the triclinic BiO4Zr (010) surface (space group P-1) (terminated by 2 O, with Bi beneath, from the bulk band edges) was studied in HSE06, where its CBM depth below vacuum equals 4.0 eV.
the rhombohedral ordered Mg0.5Cd0.5O (10-17) surface (space group R-3m) (terminated by half a layer of O, with Mg beneath, from the bulk band edges) was studied in r2SCAN, where its CBM depth below vacuum equals 3.8 eV.
the brownmillerite In2O5Sr2 (110) surface (terminated by half a layer of In, with O beneath, from the bulk band edges) was studied in HSE06, where its CBM depth below vacuum equals 2.0 eV.
Within r2SCAN, the cubic ordered Sr0.25Ca0.75F2 (110) surface (space group Pm-3m) (Ca2F4-terminated, with SrCaF4 beneath, from the bulk band edges) is found to have a CBM depth below vacuum of 0.1 eV.
Within r2SCAN, the monoclinic P2Sr (11-1) surface (space group P2_1/c) (P-terminated, with P and Sr beneath, from the bulk band edges) is found to have a CBM depth below vacuum of 2.5 eV.
the half-Heusler GePtTi (111) surface (Ge-terminated, with Pt beneath, from the bulk band edges) was studied in HSE06, where its CBM depth below vacuum equals 3.6 eV.
the monoclinic Cu2O4Sc (111) surface (space group C2/c) (terminated by 2 O, with ScO beneath, from the bulk band edges) was studied in r2SCAN, where its CBM depth below vacuum equals 5.3 eV.
Within r2SCAN+rVV10, the orthorhombic Cd2SSe2Zn (310) surface (space group Cmc2_1) (CdSe-terminated, with CdZnSeS beneath, from the bulk band edges) is found to have a CBM depth below vacuum of 4.6 eV.